{"formula": "Sr₂Ga₃Si₂", "sg": "No. 12", "xc": "r2SCAN meta-GGA", "imaginary dielectric function ε_2 (interband only) at 3 eV": 17, "imaginary dielectric function ε_2 (interband only) at 5 eV": 6.2}